Computed values

Crystal	Symmetry	Case	Theory	Result
Ba4CuAgO8	Cmmm	-	DFT (r2SCAN)	cell volume per atom 15.5 A^3/atom
Pt6HfGe4	P-6m2	-	hybrid DFT (HSE06)	cell volume per atom 16.2 A^3/atom
Sr2YO3F	P4/nmm	-	SevenNet-0+D3(BJ) (machine-learned potential)	frequency of the lowest Γ-point optical mode (negative values denote imaginary frequencies) -116.2 cm-1
Hf3Mn2Pd	P4/mmm	+2% biaxial strain in the (110) plane	PBEsol+DMFT	computed energy band gap 0.00 eV
TiSe3 (titanium triselenide)	Cmcm	-	DFT (LDA)	DOS within ~0.2 eV of E_F 0.182 states/eV per atom
Ca8Pd6CuAg	Fmm2	-4.5% biaxial strain in the (100) plane	DFT (r2SCAN)	cell volume per atom 22.9 A^3/atom
NaLuTe2	P63/mmc	-	r²SCAN+SOC	formation energy per atom -1.47 eV atom⁻¹
MnNi3Co	I4mm	-	HSEsol	DOS within ~0.2 eV of E_F 0.239 states/eV per atom; electron spin polarization in an energy window around E_F -14.48 %; largest local spin magnetic moment μ_spin 3.862 Bohr magnetons